Calculated properties

- CoIr₂Rh₅ (space group I4/mmm, no. 139): DFT-r2SCAN field gradient Vzz (Ir) -0.31 ×10²¹ V/m², field gradient's asymmetry (Ir) 0.44
- Zr3O3N2 (space group Cm), V on Zr's site, site 2a at 0.67 0 0.19: r2SCAN with HSE06 band edges (remark: further charges may be stable) zero phonon line (hole capture at charge 0) 1.99 eV, relaxation energy (hole capture at charge 0) 0.80 eV, mean phonon energy (hole capture at charge 0) 66 meV, lower bound on the Huang Rhys factor (hole capture at charge 0) 12.1, classical barrier to nonradiative capture (hole capture at charge 0) 0.45 eV, emission peak if radiative (hole capture at charge 0) 1.20 eV
- As₂SeTe₂ (space group R3̄m, no. 166): HSE06 with spin–orbit coupling undoped Seebeck coefficient with scattering by density of states (300 K) -995 μV/K
- C₁₄H₁₂MnN₂O₆ (space group P2₁/c, no. 14): r2SCAN with spin–orbit coupling magnetic anisotropy constant 0.0086 MJ/m³, magnetic anisotropy energy 0.019 meV per magnetic atom
- P-3m1 SnS2(0001) on R-3m Ge4As2Te7(0001): r2SCAN+rVV10 with HSE06 band edges conduction offset (film less substrate) -0.07 eV
- AuPd₆Zr (space group P4/mmm, no. 123): DFT-r2SCAN field gradient Vzz (Au) 1.62 ×10²¹ V/m², field gradient's asymmetry (Au) 0.00
- tetragonal SrCu₂O₂ (100)/trigonal SiO₂ (101̄0) interface: r2SCAN+rVV10 with HSE06 band edges valence offset (film less substrate) 3.30 eV, conduction offset (film less substrate) -1.47 eV
- GaNi₂Pt₆ (space group P4₂/mnm, no. 136): r2SCAN with spin–orbit coupling orbital moments (spins along c, Ni) 0.005 μB, orbital moments (spins along [110], Ni) 0.015 μB
- Ti2IrAu2 (space group Cmmm), 197Au Mössbauer spectrum: DFT-r2SCAN quadrupole splitting (Au) -0.68 mm/s, field gradient Vzz (Au) -6.19 ×10²¹ V/m², field gradient's asymmetry (Au) 0.50
- FeGeMnNb (space group F4̄3m, no. 216): r2SCAN with spin–orbit coupling magnetic anisotropy constant -0.28 MJ/m³, magnetic anisotropy energy -0.048 meV per magnetic atom
- TiIrAu (space group Cmcm): DFT-r2SCAN quadrupole coupling size (Ir) 214 MHz, highest NQR line (Ir) 112 MHz, field gradient Vzz (Au) -6.74 ×10²¹ V/m², field gradient's asymmetry (Au) 0.61, quadrupole coupling size (Au) 89.2 MHz, highest NQR line (Au) 47.3 MHz
- GeNi₅Se₂ (space group I4/mmm, no. 139): r2SCAN with spin–orbit coupling magnetic anisotropy constant -0.15 MJ/m³, magnetic anisotropy energy -0.026 meV per magnetic atom
- Y5Cu2Ga (space group I4/mcm): DFT-r2SCAN quadrupole coupling size (Ga) 7.27 MHz, highest NQR line (Ga) 3.63 MHz
- monolayer GaTe on Ag(111): r2SCAN+rVV10 change of vacuum level on adding the sheet -0.414 eV
- O₉PaSr₃Ti₂ (space group P3̄m1, no. 164): DFT-HSE06 sizes of the largest moments within atomic spheres (Ti) 0.48 μB
- CuO₄V (space group Imma, no. 74), 600 K: r2SCAN+rVV10 median speed (heat carriers along the best direction) 3.5 km/s, median lifetime (heat carriers along the best direction) 0.95 ps